{"formula": "orthorhombic PbS", "sg": "Amm2", "case": "+1% biaxial strain in the (001) plane", "xc": "HSE06", "distance from lead to the furthest atom in its first coordination sphere [Å]": 3.231, "εzz (z normal to the (001) plane) [%]": -0.677}
{"formula": "monoclinic PbSn₄HgSe₆", "sg": "P2/m", "case": "+1% biaxial strain in the (010) plane", "xc": "r2SCAN", "distance from lead to the furthest atom in its first coordination sphere [Å]": 3.091, "εzz (z normal to the (010) plane) [%]": -0.953}
{"formula": "monoclinic Cs₂PbZn₂S₄", "sg": "C2/m", "case": "-0.8% biaxial strain in the (001) plane", "xc": "r2SCAN", "distance from lead to the furthest atom in its first coordination sphere [Å]": 3.060, "εzz (z normal to the (001) plane) [%]": 0.510}
{"formula": "orthorhombic MnPb₄", "sg": "Fmmm", "case": "-2% biaxial strain in the (001) plane", "xc": "r2SCAN", "remark": "not the ground state", "distance from lead to the furthest atom in its first coordination sphere [Å]": 3.517, "εzz (z normal to the (001) plane) [%]": 1.288}
{"formula": "orthorhombic PbSiC₂", "sg": "Pmm2", "case": "at 1 GPa", "xc": "r2SCAN+rVV10", "distance from lead to the furthest atom in its first coordination sphere [Å]": 2.667, "relative volume change [%]": -1.996}